Simulation summary

| Compound | System | Method | Remark | Average ion-clamped dielectric constant ε∞ |
|---|---|---|---|---|
| charge-compensated La-doped tetragonal ZrO2 (P42/nmc) with La on 6.25% of cation sites and vacancies on 1.56% of O sites | epitaxially strained to the (001) plane of the polar phase at 0% biaxial strain, in its own lowest-energy orientation, single Zr30La2O63 SQS | LDA | not checked against measurements | 5.48 |
| tetragonal P42/nmc ZrO2 with Ce substituting 12.5% of the cations | epitaxially strained to the (001) plane of the polar phase at +2% biaxial strain, in its own lowest-energy orientation, single Zr28Ce4O64 SQS | r2SCAN | not checked against measurements; the tetragonal cell is distorted, and is tetragonal only on average | 5.05 |
| tetragonal (P42/nmc) ZrO2 with La on 12.5% of the cation sites and compensating vacancies on 3.12% of the O sites, with the dopants clustered on neighbouring sites | stress-free, Zr28La4O62 cell | HSE06 | not checked against measurements; the tetragonal cell is distorted, and is tetragonal only on average | 4.59 |
| Sm-doped polar orthorhombic ZrO2 (Pca2₁) with Sm on 12.5% of cation sites and charge-compensating vacancies on 3.12% of O sites | fully relaxed, single Zr28Sm4O62 SQS | HSE06 | not checked against measurements; a more distorted form of the stress-free polar phase is lower | 4.53 |
| In/Ta co-doped tetragonal ZrO2 (P42/nmc) with 3.12% In and 3.12% Ta on the cation sites | fully relaxed, single Zr30InTaO64 SQS | r2SCAN | not checked against measurements | 5.07 |
| polar orthorhombic ZrO2 (space group Pca2₁) | no applied stress or strain | LDA | not checked against measurements | 5.50 |
| polar o-HfO2 co-doped on the cation sublattice with La (3.12%) and Nb (3.12%) | fully relaxed, single Hf30LaNbO64 SQS | LDA | not checked against measurements | 5.23 |
| charge-compensated Mg-doped tetragonal ZrO2 (P42/nmc) with Mg on 3.12% of cation sites and vacancies on 1.56% of O sites | epitaxially strained to the (111) plane of the polar phase at -1% biaxial strain, in its own lowest-energy orientation, single Zr31MgO63 SQS | PBEsol | not checked against measurements | 5.50 |
| tetragonal (P42/nmc) Hf0.5Zr0.5O2 with Ba on 9.38% of the cation sites and compensating vacancies on 4.69% of the O sites | stress-free, one quasi-random Zr15Hf14Ba3O61 cell | r2SCAN+rVV10 | not checked against measurements; the tetragonal cell is distorted, and is tetragonal only on average | 4.82 |
| HfO2:Gd,Si (P21/c monoclinic), Gd on 6.25% and Si on 3.12% of cation sites, compensating vacancies on 1.56% of O sites | fully relaxed, single Hf29Gd2SiO63 SQS | r2SCAN | not checked against measurements | 4.44 |
| charge-compensated Ca-doped tetragonal HfO2 (P42/nmc) with Ca on 3.12% of cation sites and vacancies on 1.56% of O sites | fully relaxed, single Hf31CaO63 SQS | PBEsol | not checked against measurements | 5.11 |
| (Y,Si):HfO2, tetragonal P42/nmc, 6.25% Y plus 3.12% Si cation-site substitution with compensating vacancies on 1.56% of O sites | fully relaxed, single Hf29Y2SiO63 SQS | HSE06 | not checked against measurements; the tetragonal cell is distorted, and is tetragonal only on average | 4.33 |
| monoclinic (P21/c) Hf0.5Zr0.5O2 with Y on 3.12% of the cation sites, Sc on 3.12% of the cation sites and compensating vacancies on 1.56% of the O sites | stress-free, one quasi-random Hf15Zr15YScO63 cell | r2SCAN | not checked against measurements | 4.64 |
| tetragonal (P42/nmc) ZrO2 with Ga on 3.12% of the cation sites, Sc on 3.12% of the cation sites and compensating vacancies on 1.56% of the O sites | stress-free, one quasi-random Zr30GaScO63 cell | PBEsol | not checked against measurements | 5.52 |
| ZrO2:Y,Sc (P21/c monoclinic), Y on 6.25% and Sc on 6.25% of cation sites, compensating vacancies on 3.12% of O sites | fully relaxed, single Zr28Y2Sc2O62 SQS | PBEsol | not checked against measurements | 5.12 |
| aluminum- and silicon-doped Pca2_1 ZrO2 with the two dopants on 6.25% and 3.12% of the cation sites respectively and 1.56% of the O sites vacant for charge compensation | fully relaxed, single Zr29Al2SiO63 SQS | r2SCAN | not checked against measurements; the polar phase is strongly distorted | 4.87 |
| Ge-doped monoclinic Hf0.5Zr0.5O2 (P21/c) with 25% of cation sites substituted | fully relaxed, single Hf12Zr12Ge8O64 SQS | r2SCAN+rVV10 | not checked against measurements; the monoclinic phase is strongly distorted | 4.63 |
| polar o-Hf0.5Zr0.5O2 co-doped on the cation sublattice with Ga (3.12%) and Ta (3.12%) | fully relaxed, single Hf15Zr15GaTaO64 SQS | r2SCAN+rVV10 | not checked against measurements | 4.91 |
| monoclinic (P21/c) HfO2 with Be on 3.12% of the cation sites and compensating vacancies on 1.56% of the O sites | stress-free, one quasi-random Hf31BeO63 cell | r2SCAN | not checked against measurements | 4.48 |
| tetragonal P42/nmc ZrO2 with Ce substituting 6.25% of the cations | epitaxially strained to the (111) plane of the polar phase at +1% biaxial strain, in its own lowest-energy orientation, single Zr30Ce2O64 SQS | r2SCAN | not checked against measurements | 5.19 |
| Bi-doped polar orthorhombic Hf0.5Zr0.5O2 (Pca2₁) with Bi on 12.5% of cation sites and charge-compensating vacancies on 3.12% of O sites | fully relaxed, single Hf14Zr14Bi4O62 SQS | PBEsol | not checked against measurements | 5.53 |
| monoclinic (P21/c) ZrO2 with La on 6.25% of the cation sites and F on 3.12% of the anion sites | stress-free, one quasi-random Zr30La2O62F2 cell | PBEsol | not checked against measurements | 5.20 |
| polar o-HfO2 co-doped on the cation sublattice with Y (6.25%) and Nb (6.25%) | fully relaxed, single Hf28Y2Nb2O64 SQS | HSE06 | not checked against measurements | 4.48 |
| monoclinic (P21/c) Hf0.5Zr0.5O2 with Si on 3.12% of the cation sites | stress-free, one quasi-random Zr16Hf15SiO64 cell | r2SCAN+rVV10 | not checked against measurements | 4.69 |